First-principles data

Calculations on Sn2GeS5Se in P3m1 with r²SCAN yield an electron effective mass m* of 0.52 m_0.
With r²SCAN, we obtain for SrPbF6 in R-3 a wavenumber of the lowest-lying optical phonon at the Brillouin zone centre (negative if imaginary) of 58.79 1/cm, a direction-averaged optical dielectric constant of 1.999, an isotropically averaged refractive index n(λ → ∞) of 1.414 and a birefringence Δn (ne − no) of 0.008.
With PET-OMat-S (machine-learned potential), we obtain for ordered Co3Si0.5Ge0.5 in Fm-3m a volume of 11.0 Å³ per atom.
Calculations on CuIr2Sn2 in C2/m with optPBE-vdW yield a calculated energy band gap of 0.00 eV.